| formula | space group | system | method | remark | result |
|---|---|---|---|---|---|
| L21 NbCo<sub>2</sub>Al | - | vanadium-on-Nb substitution, 1 out of 8 | DFT (r2SCAN) | - | lattice constant a 5.910 Å; mean distance from the doped site to its 8 nearest neighbours 2.508 Å; change in volume per atom -1.256 % |
| Hf<sub>4</sub>Bi<sub>7</sub>Sb | No. 121 | - | PET-MAD-S 1.6 (machine-learned potential) | - | shear modulus (Hill average) 28.58 GPa; Young's modulus (Hill average) 76.92 GPa; highest zone-centre vibration of the computed cell 166.3 cm⁻¹; energy of mixing from HfSb2 and HfBi2 in the P4/nmm structure -1.857 meV/atom; Poisson's ratio (Hill average) 0.345; longitudinal speed of sound in a polycrystal 3.183 km/s |
| CsRbAuP | No. 40 | - | BLYP | - | formation energy -0.59 eV/atom |
| HfPdCu | - | film, in (110) orientation,, thickness: approx. 7 Å | DFT (PBEsol) | - | work function 4.35 eV |
| LiH<sub>2</sub>OCl | No. 51 | N-on-O substitution (NO), 1 out of 8 | BLYP | doubtful: it includes the strain energy of another functional's geometry | substitution energy 4.47 eV |
| KIBr<sub>2</sub> | No. 166 | neutral I-on-Br antisite (IBr), 28-atom cell, μ<sub>i</sub> = μ<sub>i</sub>(pure element) | BLYP | doubtful: it includes the strain energy of another functional's geometry | formation energy 0.46 eV |
| delafossite ScCuO<sub>2</sub> | No. 166 | Lu-on-Sc substitution (LuSc), 1 out of 7 | DFT (r2SCAN) | - | substitution energy 0.20 eV |
| K<sub>2</sub>TaSnO<sub>6</sub> | No. 225 | In-on-Sn substitution (InSn), 1 out of 4 | PET-MAD-S 1.6 (machine-learned potential) | - | substitution energy 2.45 eV |
| ZrMn<sub>6</sub>AlSn<sub>5</sub> | No. 187 | - | SevenNet-0 (machine-learned potential) | - | elastic constant C44 43.00 GPa; Poisson's ratio (Hill average) 0.273 |
| Fe<sub>3</sub>As | No. 223 | - | optB88-vdW | - | density of states within about 0.4 eV of the Fermi level 0.726 states/eV per atom; spin polarisation near the Fermi level -31.24 %; largest spin moment on one atom 2.234 μB |
| Hg<sub>6</sub>Zn<sub>5</sub>CdSe<sub>4</sub>Te<sub>8</sub> | No. 42 | - | PET-MAD-S 1.6 (machine-learned potential) | - | formation energy -0.44 eV/atom |
| Ti<sub>3</sub>Ni<sub>4</sub> | No. 148 | - | rSCAN | - | density of states within about 0.4 eV of the Fermi level 0.795 states/eV per atom |
| NbNi2Al3 | P4/mmm | (110) surface, 6.0 Å film | WC | - | calculated band gap 0.00 eV |
| Y<sub>3</sub>AsS<sub>2</sub> | No. 71 | (100) surface plane, d<sub>slab</sub> = 3.9 Å | r2SCAN+rVV10 | - | surface energy 1.35 J/m2 |
| Rh<sub>6</sub>NiAl<sub>5</sub> | No. 65 | (010) surface plane, d<sub>slab</sub> = 12.6 Å | HISS | doubtful | work function 4.74 eV |
| BaGaAl | No. 129 | - | DFT (r2SCAN) | doubtful: the k-mesh, or the interpolation on it, may be too coarse | lattice constant a 4.479 Å; lattice constant c 8.365 Å |